AlH2(ads) → AlH(ads) + H(ads) on Al-terminated RuAl(100) by r²SCAN+rVV10//rev-vdW-DF2 (remark: this method puts whole depositions too far uphill) => energy of reaction with all species adsorbed separately 0.71 eV
Ru(0001)-(2×2) with 0.25 ML of O in hcp sites, C atom (in C9H15Pt; bonded to H, 2 C and Pt; one of 4 alike) of the adsorbed product of the step Pt(MeCp)Me3 → C9H15Pt* + H* (Pt(MeCp)Me3 dissociates at a C-H bond of the ring's methyl), θ = 0.99 nm⁻² by PBEsol ΔSCF on r²SCAN+rVV10 geometries (remark: not checked against measurements; the product may have lower forms) => core-level C 1s binding-energy shift (relative to C bonded to H, 2 C and Pt in gaseous Pt(MeCp)Me3, 1.43, 1.43 and 2.33 Å from its heavy neighbours, after adding the adsorbate-free surface's work function) -0.18 eV